Simulation summary

compound  symmetry  system  theory  remark  result
cubic Nb7Ru  Im-3m, cubic  under uniaxial strain of +4.5% in the [001] direction, other dimensions fixed  AM05  -  average DOS within approximately ±0.2 eV of the Fermi level 1.153 states/eV per atom
orthorhombic Ba3SiO  Imma, orthorhombic  -  WC  doubtful: it includes the strain energy of another functional's geometry  E_form -1.25 eV/atom
Rb2ScRuO6  Fm-3m  on the lattice of K2ScRuO6  r²SCAN  -  average DOS within approximately ±0.2 eV of the Fermi level 0.413 states/eV per atom; GH 96.57 GPa; VRH-averaged elastic modulus E 243.2 GPa; c11 321.4 GPa; c12 91.93 GPa; c44 86.05 GPa
cubic UCoSb  F-43m, cubic  -  GGA-PBEsol  -  lowest zone-center optical phonon frequency (negative if imaginary) 139.0 cm-1
monoclinic AgCu3  C2/m, monoclinic  -1.2% biaxial strain parallel to (001)  GGA-PBEsol  -  atomic volume 12.8 Å3/atom
trigonal Ba3FeSn2O9  P-3m1, trigonal  under uniaxial strain of +1.6% in the [11-20] direction, other dimensions fixed  r²SCAN  -  magnetic moment 0.27 μB per atom
orthorhombic Ti3Ni4Ge2Si2  Immm, orthorhombic  +2% biaxial strain parallel to (001)  MVS  -  theoretical band gap 0.00 eV
rhombohedral Bi2Se2Te  R3m, rhombohedral  +1% biaxial strain parallel to (0001)  CHGNet 0.3.0+D3(BJ) (machine-learned potential)  doubtful: it relaxed to a cell whose proportions differ from the given one's by over 8%  ΔE vs. the undeformed cell 0.305 meV/atom; average in-plane stress (tensile positive) 0.174 GPa
Ag6Bi2SC4O16  Fd-3  -  r²SCAN  -  density 5.788 g/cm³; ⟨dNN⟩ 1.639 Å; length of lattice vector a 14.76 Å; mean bond length between the Ag site and its 6 nearest neighbours 2.506 Å
rhombohedral Sn2Ge3  R3m, rhombohedral  -  BEEF-vdW  -  average DOS within approximately ±0.2 eV of the Fermi level 0.050 states/eV per atom
WRu2Pt  Amm2  -2% biaxial strain in the (001) plane  revTPSS  -  average DOS within approximately ±0.2 eV of the Fermi level 0.720 states/eV per atom; ΔE vs. the undeformed cell 19.11 meV/atom; average in-plane stress (tensile positive) -11.18 GPa
C5H5FBrN  P21/m  -  DD-r2SCANH  -  theoretical lowest direct band-gap energy E_dir 5.396 eV